Q: What does r²SCAN give for Li2CuPS4 (I-4)?
A: The m<sub>e</sub>* is 1.26 m_e.

Q: What does rSCAN give for Li<sub>2</sub>RbCsBrCl<sub>3</sub> (Cm, #8)?
A: The m<sub>e</sub>* is 0.44 m_e.

Q: What does r²SCAN give for PbAg<sub>2</sub>Br<sub>4</sub> (C2/m, #12) (remark: doubtful: it relaxed to a cell whose proportions differ from the given one's by over 8%)?
A: The m<sub>e</sub>* is 0.50 m_e.

Q: What does optB86b-vdW give for ZnCd<sub>2</sub>Mg<sub>3</sub>Se<sub>6</sub> (P3m1, #156)?
A: The m<sub>e</sub>* is 0.13 m_e.

Task: estimate the r2SCAN+D3(BJ)-ATM result for SnHf<sub>2</sub>GeO<sub>8</sub> (I-4m2, #119).
Answer: m<sub>e</sub>* 0.45 m_e

Q: What does r²SCAN give for Ag<sub>3</sub>RbSe<sub>2</sub> (P-3m1, #164)?
A: The m<sub>e</sub>* is 0.38 m_e.

Task: estimate the WC result for Ba<sub>2</sub>HFCl<sub>2</sub> (P-4m2, #115).
Answer: m<sub>e</sub>* 0.57 m_e

Task: estimate the r²SCAN result for MgSrBaAs<sub>2</sub> (Cm, #8) (remark: doubtful).
Answer: m<sub>e</sub>* 0.40 m_e